| Compound | Symmetry | System | Functional | Remark | Specific surface energy [J/m^2] |
|---|---|---|---|---|---|
| ordered Ta0.5Nb0.5(131) slab | Cmmm | - | DFT-r2SCAN | - | 2.7 |
| Ta4MnSi3 | I4/mcm | (114) surface | DFT-r2SCAN | - | 2.6 |
| Pd3Al4Ge(0001) slab | R3m | - | DFT-r2SCAN | - | 1.2 |
| barium thorium oxide(100) slab | Pnma | - | r2SCAN+rVV10 | - | 1.1 |
| TlLaW2O8(123) slab | I-4 | - | DFT-r2SCAN | perhaps lowered by a distortion | 0.5 |
| Sr4Zn2Ta2O11(112) slab | Cm | - | DFT-r2SCAN | perhaps lowered by a distortion | 0.9 |
| Ni9BC4N(0001) slab | P3m1 | - | DFT-r2SCAN | perhaps lowered by a distortion | 0.1 |
| LaRuInH2(11-24) slab | P6_3/mmc | - | DFT-r2SCAN | - | 1.0 |
| Co3Ni2BeGe3(10-12) slab | P6_3/mcm | - | DFT-r2SCAN | - | 1.4 |
| Na2Sr4(O2)5(101) slab | C2/m | - | DFT-r2SCAN | - | 0.3 |
| LiTa3Os4(111) slab | P4/mmm | - | DFT-r2SCAN | - | 3.3 |
| silver bismuth sulphide(100) slab | Pnma | - | r2SCAN+rVV10 | - | 0.5 |
| copper vanadium selenide(001) slab | Fmm2 | - | DFT-r2SCAN | - | 0.2 |
| MnFeCo2 | P4/mmm | (111) surface | DFT-r2SCAN | - | 2.6 |
| TmV17B36 | Cmmm | (023) surface | DFT-r2SCAN | - | 2.6 |
| zinc diselenite(111) slab | Pbcn | - | r2SCAN+rVV10 | perhaps lowered by a distortion | 0.5 |
| Ca5Ag2Sn4(111) slab | Pbam | - | DFT-r2SCAN | perhaps lowered by a distortion | 0.7 |
| Mo3Ge2Si4(001) slab | I4/mmm | - | DFT-r2SCAN | - | 1.4 |
| CaBiZnO2(AsO4) | Pnma | (211) surface | DFT-r2SCAN | - | 0.8 |
| Mg2Ta2Mo3N8(112) slab | Cmc2_1 | - | DFT-PBEsol | may be polar | 2.5 |
| Ti2RuAl(001) slab | Pmma | - | DFT-PBEsol | - | 1.8 |
| thallium(I) orthovanadate(110) slab | Imm2 | - | r2SCAN+rVV10 | - | 0.4 |
| Ni3Ru2Al6(100) slab | Immm | no spin | DFT (LDA) | - | 2.1 |
| ordered Sn0.1Ge0.9(112) slab | I-4m2 | - | r2SCAN+rVV10 | - | 1.2 |
| ordered Cd0.4Zn0.6O(100) slab | Pna2_1 | - | DFT-r2SCAN | - | 1.0 |
| CoNiSi2(10-2) slab | P2_1 | no spin | DFT-r2SCAN | - | 1.5 |
| Bi2GeTe4 | R-3m | (0001) surface | r2SCAN+rVV10 | - | 0.1 |
| RaSrTa2O7 | Immm | (001) surface | DFT-r2SCAN | - | 0.7 |
| Pt3Ge(301) slab | I4/mcm | - | DFT-r2SCAN | - | 1.5 |
| ZrVZn4(001) slab | P4/mmm | - | DFT-r2SCAN | - | 1.4 |
| IrSnSb | F-43m | (111) surface | DFT-r2SCAN | - | 0.6 |
| Cs2SrTa2O7 | I4/mmm | (001) surface | r2SCAN+rVV10 | - | 0.2 |